Crystal & System & Theory & Remark & Result \\
\hline
GaAs–Hg$_{x}$Zn$_{1-x}$Se (x = 0.0625) heterointerface, pseudomorphic on GaAs(110) & - & HSE06 + SOC & this method failed a lab check: barrier for electrons & CBO (Hg$_{0.0625}$Zn$_{0.9375}$Se relative to GaAs) -0.035 eV \\
crystalline HfWC2 on amorphous HfSiO4 with 7 O/nm² between them & - & r²SCAN with HSE06 band edges & a learned potential made the glass; doubtful & p-type Schottky barrier height 4.12 eV \\
Al/Si junction, Al(001) on Si(001), with substitutional N on the Si site at the interface & 0.42×10¹⁴ atoms/cm² & DFT-r2SCAN & another sort of site lies lower; an idealized interface; this method failed its lab check & electron barrier change due to interface doping, Φ$_{Bn}$(doped) − Φ$_{Bn}$(clean) -0.03 eV \\
tetragonal MoSi$_{2}$(001)/tetragonal Ba$_{2}$ZnN$_{2}$(001) junction & - & r²SCAN+rVV10 & this method failed a lab check: work of separation & work per unit area to separate the interface into two free surfaces 0.89 J m-2 \\
hexagonal MgB$_{2}$(10$\bar{1}$1)/cubic PbS(100) junction & - & r²SCAN+rVV10 & this method failed a lab check: work of separation & work per unit area to separate the interface into two free surfaces 1.36 J m-2 \\
a-SiO$_{2}$/largely crystalline HfO$_{2}$ stack with a dipole layer of 50% Al/50% Ca oxide, 3.6×10¹⁴ cations cm⁻² & - & DFT-r2SCAN & a learned potential made the glass; this method failed its lab check & change in threshold voltage -0.305 V; increase in total thickness (Δd) 1.058 Å; ΔE per cation vs. crystalline oxide -0.191 eV \\
Er$_{3}$Si$_{5}$/AlGaSb$_{2}$(001) contact & - & r²SCAN with HSE06 band edges & this method failed a lab check: a barrier's change between two contacts on one III–V crystal; this method failed a lab check: a barrier's change between two nitrides or other such compounds on Si or Ge; 4f levels left out & n-type Schottky barrier height 0.37 eV; p-type Schottky barrier height 0.48 eV \\
OsZr/amorphous HfSiO$_{4}$ gate stack & - & DFT-r2SCAN & a learned potential made the glass & work function of the separated electrode 3.134 eV; work of separation W$_{sep}$ without relaxation 2.258 J m-2 \\
cubic Ra(100)/trigonal La$_{2}$O$_{3}$(01$\bar{1}$1) junction & - & r²SCAN+rVV10 & this method failed a lab check: work of separation & work per unit area to separate the interface into two free surfaces 0.49 J m-2 \\
monoclinic Y$_{2}$GeO$_{5}$(20$\bar{1}$) contacted by tetragonal CuAl$_{2}$(211) & - & r²SCAN+rVV10 with HSE06 band edges & this method failed a lab check: a barrier's change between two metals on one substrate & n-type Schottky barrier height 1.46 eV; p-type Schottky barrier height 4.40 eV \\
amorphous TiO$_{1.71}$N$_{0.19}$/4H-SiC insulator-semiconductor interface & - & dielectric-dependent PBE0 & a learned potential made the glass & computed energy gap of the insulator 3.911 eV \\
crystalline Mo3Pt on amorphous HfO2 with 4.5 O/nm² between them & - & DFT-r2SCAN & a learned potential made the glass; this method failed its lab check & effective work function 4.537 eV \\
tetragonal InGaP$_{2}$(100) [zincblende (110)] on a tetragonal ZnGeAs$_{2}$(110) substrate & - & r²SCAN+rVV10 with HSE06 band edges & not checked against measurements & VBO (InGaP$_{2}$ relative to ZnGeAs$_{2}$) -0.47 eV; CBO (InGaP$_{2}$ relative to ZnGeAs$_{2}$) 0.29 eV \\
rhombohedral GeTe(11$\bar{2}$0)/tetragonal AlInAs$_{2}$(001) [zincblende (100)] junction & - & r²SCAN+rVV10 & - & work per unit area to separate the interface into two free surfaces 0.94 J m-2; shortest interatomic distance across the interface 2.46 Å; interface dipole barrier 0.32 eV \\
hexagonal WN(10$\bar{1}$0)/monoclinic LaVO$_{4}$(011) junction & - & r²SCAN+rVV10 & this method failed a lab check: work of separation & work per unit area to separate the interface into two free surfaces 0.67 J m-2 \\
NiZn/diamond(110) contact & - & DFT-r2SCAN & - & interface energy per unit area 4.26 J m-2 \\
monolayer MoS2 on Hf(0001) & - & r²SCAN+rVV10 & - & ideal work of separation (unrelaxed) 3.308 J m-2; vertical separation d$_{z}$ at the interface 1.769 Å; work function Φ of the contact 4.566 eV; sheet-induced vacuum level shift 0.370 eV \\
I-42m Cu2ZnGeSe4(001) on P-4m2 AlInP2(001) [zincblende (100)] & - & r²SCAN+rVV10 with HSE06 band edges & - & VBO (Cu$_{2}$ZnGeSe$_{4}$ relative to AlInP$_{2}$) -0.34 eV; CBO (Cu$_{2}$ZnGeSe$_{4}$ relative to AlInP$_{2}$) -1.73 eV \\
cubic Al(111)/cubic DyH$_{2}$(111) junction & - & r²SCAN+rVV10 & - & work per unit area to separate the interface into two free surfaces 1.51 J m-2; shortest interatomic distance across the interface 2.08 Å; Φ(Al) − Φ(DyH$_{2}$) 1.13 eV \\
orthorhombic NiGe(101)/SiC(110) (F$\bar{4}$3m) junction & - & r²SCAN+rVV10 & - & shortest interatomic distance across the interface 1.95 Å; interface dipole barrier -0.32 eV \\
Nb$_{3}$In/4H-SiC(0001) contact & - & DFT-r2SCAN & - & interface energy per unit area 1.21 J m-2 \\
OsO$_{2}$/Si(110) contact & - & r²SCAN with HSE06 band edges & this method failed its lab check & n-type Schottky barrier height 0.23 eV; p-type Schottky barrier height 0.88 eV \\
hexagonal NiAs(10$\bar{1}$0)/monoclinic InNbO$_{4}$(010) junction & - & r²SCAN+rVV10 & this method failed a lab check: work of separation & work per unit area to separate the interface into two free surfaces 0.57 J m-2 \\
orthorhombic NiB(111)/hexagonal Zr(10$\bar{1}$1) junction & - & r²SCAN+rVV10 & - & work per unit area to separate the interface into two free surfaces 4.37 J m-2; shortest interatomic distance across the interface 2.35 Å; Φ(NiB) − Φ(Zr) 1.49 eV \\